When K3SmU2S6 in C2/m is calculated with r2SCAN+rVV10, the ΔE_f is -1.91 eV atom⁻¹.
We ran r2SCAN on Ca1 Cu1 O5 Te1 in C2/c, No. 15 and found that its ΔE_f is -1.61 eV atom⁻¹.
When Zr2N2Te in P63/mmc is calculated with r2SCAN, the ΔE_f is -1.65 eV atom⁻¹.
We ran r2SCAN on Au1 Pd2 Zr2 in Cmcm, No. 63 and found that its ΔE_f is -0.71 eV atom⁻¹.
We ran r2SCAN on AgScW2O8 in C2/c and found that its ΔE_f is -2.41 eV atom⁻¹.
We ran r2SCAN+rVV10 on Ac1 Br1 N1 in C2/m, No. 12 and found that its ΔE_f is -1.74 eV atom⁻¹.
We ran r2SCAN on Pd2 Sc2 Sn1 in P4/mbm, No. 127 and found that its ΔE_f is -0.90 eV atom⁻¹.
When antiperovskite Sc3SnC is calculated with r2SCAN, the ΔE_f is -0.90 eV atom⁻¹.
We ran r2SCAN on Pd2 Si2 Tm1 in I4/mmm, No. 139 and found that its ΔE_f is -0.96 eV atom⁻¹.
When Ir1 Rh1 Zr4 in I422, No. 97 is calculated with r2SCAN, the ΔE_f is -0.66 eV atom⁻¹.
We ran r2SCAN on NaCuUSe4 in P21/m and found that its ΔE_f is -1.03 eV atom⁻¹.
We ran r2SCAN on Al1 Mg1 Sr2 in Fm-3m, No. 225 and found that its ΔE_f is -0.09 eV atom⁻¹.
When F14 Hg3 K6 in P3, No. 143 is calculated with r2SCAN, the ΔE_f is -2.19 eV atom⁻¹.
We ran r2SCAN on SrCaGa2 in Amm2 and found that its ΔE_f is -0.49 eV atom⁻¹.
We ran r2SCAN on Au4 Ir1 Y5 in P4/mmm, No. 123 and found that its ΔE_f is -0.90 eV atom⁻¹.
When C6H16F2N2O6SU in P-1, No. 2 is calculated with r2SCAN+rVV10, the ΔE_f is -0.96 eV atom⁻¹.